r2SCAN+rVV10 gives tetrakis(dimethylamido)hafnium adsorbed on bare Ru(10-10) (0.92 nm² cell) (remark: crowded by its periodic images; its electronic state is in doubt; r2SCAN+rVV10's magnetism here may be an artefact) a molecular ΔE_ads (negative for binding) of -4.63 eV.
transition-state theory on rev-vdW-DF2//r2SCAN+rVV10 predicts that HfCl4 adsorbed on a full inhibitor layer of phenylphosphonic acid (bound by PhPO3H2 → PC6H6O3* + ½ H2; 4.7 per nm²), less one molecule per cell, on bare Cu(111) (1.48 nm² cell) (remark: not checked against measurements; it binds more strongly between the inhibitors; with estimated vibrations) has an Arrhenius activation energy of molecular desorption at 250 °C of 0.37 eV, a log10 of the molecular desorption rate constant in s⁻¹ at 150 °C of 12.0 and a log10 of the molecular desorption rate constant in s⁻¹ at 250 °C of 12.9.
ωB97M-V//r2SCAN+rVV10 gives the reaction C4H9S* + H* → BuSH at a full inhibitor layer of butanethiol (bound by BuSH + NH2* → C4H9S* + NH3; 3.8 per nm²) on aminated monoclinic HfO2(001), with 3.8 bridging NH2 and 3.8 bridging OH per nm² (1.06 nm² cell) (remark: r2SCAN+rVV10 missed its lab check on layers' densities and losses; a lower path may exist; the slab has a lower form) an energy barrier of 1.28 eV.
transition-state theory on r2SCAN+rVV10 gives the reaction Mo(CO)2(NO)* + H2 → Mo(CO)(NO)(H2)* + CO on amorphous SiO2 with 4.1 OH per nm², carrying the product of O-H* + Mo(MeCp)(CO)2(NO) → O-Mo(CO)2(NO)* + MeCpH (cell footprint 1.45 nm², gas pressure set to 10 Pa) (remark: not checked against measurements; one patch of a glass that a learned potential made; the saddle may be that of another motion; the slab has a lower form) an Ea(from adsorbed state, 250 °C) in the Arrhenius rate law of 1.60 eV, a log10 A (s⁻¹), reaction from the adsorbed state, 250 °C of 13.2, a log10 k_fwd (k_fwd in s⁻¹, adsorbed reactant) at 250 °C of -2.2, a lg(k_rev/s⁻¹), T = 250 °C of 11.5 and a decadic logarithm of the reaction probability per incident molecule at 250 °C of -15.1.
optB88-vdW//r2SCAN+rVV10 predicts that the reaction [C5H4N]* + Mo(cht)(CO)3 → [C5H4N]Mo(cht)(CO)2* + CO (Mo(cht)(CO)3 = tricarbonyl(cycloheptatriene)molybdenum) at a full inhibitor layer of pyridine (bound by pyridine → C5H4N* + ½ H2; 4.7 per nm²) on clean (110) facet of W (1.48 nm² surface unit cell) (remark: not checked against measurements; a higher saddle may lie on the way; a spectator ligand has slipped on or left its metal; an unconfirmed saddle) has an ETS relative to the separated reactants of 2.30 eV and an activation energy from the adsorbed state of 3.06 eV.
transition-state theory on r2SCAN+rVV10 gives H2 adsorbed on TiN(111), with a full layer of O in the places of the next N, and H on one O in three, carrying the product of O-H* + Ru(EtCp)2 → O-Ru(EtCp)* + EtCpH (0.93 nm² surface unit cell) (remark: not checked against measurements; the precursor's own reaction is doubtful; the reference surface relaxed to a lower form) an Arrhenius activation energy of molecular desorption at 250 °C of 0.01 eV, a log10 of the pre-exponential factor for molecular desorption in s⁻¹ at 250 °C of 12.6, a log10 of the molecular desorption rate constant in s⁻¹ at 150 °C of 12.5, a log10 of the molecular desorption rate constant in s⁻¹ at 250 °C of 12.5, a log10 of the molecular desorption rate constant in s⁻¹ at 350 °C of 12.5 and a log10 of the molecular desorption rate constant in s⁻¹ at 450 °C of 12.5.